Calculated properties

When IrH(CO)₃ + CH₄ → IrH₂(CH₃)(CO)₃ (gas phase, oxidative addition) is calculated with PBE0-D3(BJ)//ωB97X-D3(BJ) (remark: the same calculation in ωB97M-V missed its lab check on transition metals' reaction enthalpies), the ΔHr(T = 298 K) is 4.5 kJ mol⁻¹. When the reaction O-SiHMe(OEt)* + H2O → O-SiHMe(OH)* + EtOH (co-reactant's ligand exchange; following O-H* + SiHMe(OEt)2 → O-SiHMe(OEt)* + EtOH; the grafted Si is bonded to one O of the surface) on α-cristobalite SiO₂(101) surface with 4.9 single silanol groups/nm² (simulation box cross-sectional area: 1.63 nm2) is calculated with r²SCAN+rVV10, the TS bond length of the new Si-O bond is 1.83 Å, the H-O distance at the transition state (a bond that the reaction forms, shorter of two) is 1.28 Å, the H-O distance at the transition state (a bond that the reaction forms, longer of two) is 1.41 Å, the interatomic O-H distance at the TS for the shorter of two bonds that break is 1.06 Å, the interatomic O-H distance at the TS for the longer of two bonds that break is 1.15 Å and the TS bond length of the scissile Si-O bond is 1.91 Å. When a Mo interstitial (Moᵢ) in cristobalite-like GeSe₂ in I4̄2d is calculated with r²SCAN+rVV10 with HSE06 band edges (remark: a lower state may be missing; such peaks were too low in GaN), the emission maximum assuming radiative hole capture by a center of charge 0 is 1.12 eV. We ran HSE06 on In on Hf's site next to interstitial Li in monoclinic HfO2 in P21/c (charge -1, spin 1/2, about C1 symmetry, nucleus: O with 4 Hf at 2.12 to 2.28 Å, 2.14 Å from the atom with the most spin) (remark: this charge is never the stable one) and found that its ¹⁷O principal hyperfine coupling constant (smallest in magnitude) is 5.03 MHz, its intermediate-magnitude principal value of the ¹⁷O hyperfine tensor is 7.25 MHz, its oxygen-17 hyperfine interaction tensor eigenvalue farthest from zero is -14.4 MHz and its core-polarisation term of the isotropic ¹⁷O HFCC is 3.51 MHz. We ran r²SCAN ΔSCF on r²SCAN+rVV10 geometries on a C atom (in C16H41HfN4, which has no bond to the surface; bonded to 2 H, N and C; C-N 1.46 Å, C-C 1.53 Å; one of 5 alike) of reacted Hf(NEt2)4 (turned into C16H41HfN4 (with H from the slab, with no bond to the surface)) on Ru(0001) surface with a monolayer of hydrogen adsorbed at fcc hollow sites (coverage = 0.63/nm2) (remark: not checked against measurements; other products may be lower; the hole is probably overscreened in this small cell; a charge-transfer final state, so the main line may lie higher) and found that its core-level C 1s binding-energy shift (relative to C bonded to 2 H, N and C in gaseous Hf(NEt2)4, a mean over 8 such atoms, after adding the adsorbate-free surface's work function) is 1.00 eV and its final-state (screening) part of the C 1s shift (relative to C bonded to 2 H, N and C in gaseous Hf(NEt2)4, a mean over 8 such atoms, after adding the adsorbate-free surface's work function) is -0.81 eV. When the beryllium oxide BeO in P6₃mc (wurtzite phase, under pure shear stress on the (0001) plane in the [21̄1̄0] direction) is calculated with r2SCAN, the strain normal to the shear plane at 21% shear strain is 1.5 %, the strain normal to the shear plane at 24.5% shear strain is 1.8 %, the strain normal to the shear plane at 28% shear strain is 2.1 %, the strain normal to the shear plane at 31.5% shear strain is 2.2 %, the strain normal to the shear plane at 35% shear strain is 2.4 % and the strain normal to the shear plane at 38.5% shear strain is 2.3 %. We ran r²SCAN+rVV10 on the etch step SF6(g) → 2 F (each on 1 Si) + SF4 (near the surface, with no covalent bond to it), with the surface's Si-Si parted (SF6 breaking its S-F bond) on Si(111)(2×2) surface reconstructed with adatoms and rest atoms, no adsorbates (periodic surface cell, 1.54 nm² in area) (remark: not checked against measurements) and found that its adsorption energy before reaction (negative if bound) is -0.27 eV and its reaction energy from the separated reactants to the product is -4.31 eV. We ran HSE06+rVV10 on r²SCAN+rVV10 geometries on isolated Nb atom on substrate-free 1H-WSe₂ single layer with a same-side Se vacancy pair on nearest-neighbour sites of the upper face (remark: the same calculation in r2SCAN+rVV10 missed its lab check) and found that its binding energy at the most stable site, relative to the free atom (positive = bound) is 6.11 eV and its energy at the most stable site relative to an adatom on the pristine sheet is -4.34 eV.